DFT results

compound; case; functional; remark; result
amorphous SiO2 with a methylated surface, used as a model of SiOCH, having 2.8 Si-CH3 and 1.4 OH per square nanometer; "reaction O-H* + Ru(EtCp)(dmpd) → O-Ru(EtCp)* + Hdmpd (Ru(EtCp)(dmpd) = (2,4-dimethylpentadienyl)(ethylcyclopentadienyl)ruthenium) at a full inhibitor layer of butylphosphonic acid (bound by BuPO3H2 + OH* → PC4H10O3* + H2O; 0.7 per nm²), supercell area of 1.45 nm²"; r2SCAN+rVV10; "one patch of a glass that a learned potential made; the slab may have a lower form"; "d(H–C) of the reacting pair at the TS 1.42 Å; d(Ru–O) of the reacting pair at the TS 2.16 Å; d(O–H) of the reacting pair at the TS 1.19 Å; reacting ruthenium–carbon distance at the transition state, shortest of 5 2.15 Å; reacting Ru-C distance at the transition state, longest of 5 3.48 Å"
low-density amorphous InGaZnO4 (5.24 g/cm³); "O atom (bonded to 1 Ga and 3 Zn; 3.51 Å from the defect) at interstitial H (charge +1; as a hydroxyl; nearest metals In at 2.6 Å, Zn at 2.7 Å, Zn at 2.7 Å, Zn at 2.7 Å and Ga at 3.3 Å)"; r2SCAN meta-GGA; "such values missed their lab check; a learned potential made the glass"; "nuclear quadrupole coupling constant C_Q of ¹⁷O 1.62 MHz; EFG tensor asymmetry 0.34"